{"formula": "LiGaH4", "sg": "I-4, #82", "xc": "DFT-HSE06", "calculated smallest direct band-gap energy Eg,dir [eV]": 6.81}
{"formula": "AgCdScI6", "sg": "P312, #149", "xc": "DFT-HSE06", "calculated smallest direct band-gap energy Eg,dir [eV]": 2.41}